| Crystal | Space group | System | measured | Functional | Remark | Computed minimum direct energy gap [eV] |
|---|---|---|---|---|---|---|
| monoclinic LaO₆Pb₂Ta | C2/m | - | - | HSE06@PBE | - | 3.095 |
| Sc2InGaB2N6 | C2 | - | - | DFT-PBEsol | - | 1.897 |
| rhombohedral GeMg₂O₆Zr | R3 | - | - | GW (G0W0 from PBEsol) | - | 5.816 |
| trigonal Bi₃GeSbSe₇ | P3m1 | - | - | HSE06@PBE | - | 0.658 |
| monoclinic Cd₂Cl₃P₃Ti₂ | C2/m | at 3 gigapascals | - | DFT (LDA) | doubtful: the gap is so narrow that the bands may be crossed or inverted | 0.484 |
| orthorhombic Sb2Se3 | Pnma | +1% biaxial strain in the (100) plane | unstrained Sb2Se3 (orthorhombic, Pnma): smallest direct gap 1.17 eV (298 K) | DFT-r2SCAN | - | 1.155 |
| rhombohedral Al₂O₆SnSr | R32 | - | - | HSE06@PBE | - | 2.215 |
| tetragonal CdI₄Pb | P4/mmm | - | - | DFT-PBE | doubtful: the gap is so narrow that the bands may be crossed or inverted | 0.150 |
| strontium dicarbide-I | - | uniaxially strained by +3% along [110] | - | HSE06@PBE | - | 3.749 |
| trigonal ordered ZnSe₀.₅Te₀.₅ | P3m1 | - | ZnSe0.5Te0.5 (alloy, F-43m): band gap 2.12 eV | DFT-PBE | - | 0.678 |
| cubic SnS₂ (tin(IV) sulfide) | Fd3̄m | (001)-plane biaxial strain: +1% | unstrained SnS2 (CdI2 type, P-3m1): smallest direct gap 2.88 eV (single crystal, forbidden direct transitions, optical absorption) | SCAN | - | 1.425 |
| monoclinic ordered Sc₀.₈Ga₀.₂N | C2/m | (100)-plane biaxial strain: -1% | - | DFT-PBE | - | 1.234 |
| MgSn5O6 | P4mm | on the lattice of CdSn5O6 | - | HSE03 | - | 1.997 |
| rhombohedral AgAu₃O₂ | R3̄m | (0001)-plane biaxial strain: +1.5%, cell clamped out of plane | - | revPBE | - | 1.041 |
| monoclinic ordered Si₀.₅Ge₀.₅ | C2/c | at 2 gigapascals | - | DFT-PBEsol | - | 0.541 |
| tetragonal AsB₃P₂ | I4̄m2 | uniaxially strained by +0.5% along [100] | - | GW (G0W0 from PBE) | - | 1.779 |
| cubic LaAlO3 | Pm-3m | +1% uniaxial strain along [001] | unstrained LaAlO3 (perovskite, R-3c): band gap 5.6 eV | GW (G0W0 from PBE) | - | 4.815 |
| hexagonal GST147 | - | uniaxially strained by -1% along [0001] | - | rev-vdW-DF2 | doubtful: the gap is so narrow that the bands may be crossed or inverted | 0.072 |
| tetragonal CaHf₂O₆Pb | P4/mmm | - | - | DFT-PBE | - | 3.397 |
| monoclinic sodium azide | - | - | - | HSE06@PBE | - | 5.658 |
| GeBiSb3Te7 | P3m1 | - | - | DFT-HSE06 | doubtful: the step to a band edge, which was taken from another method's bands, may not hold here | 0.439 |
| tetragonal ordered Mg₀.₅Cd₀.₅GeO₂ | P4mm | - | - | LAK | - | 1.267 |
| hexagonal GaN₆Sc₅ | P6̄m2 | - | - | DFT-PBE | - | 1.573 |
| KInTe2 | I4/mcm | +4.5% biaxial strain in the (110) plane | - | DFT-PBEsol | - | 1.130 |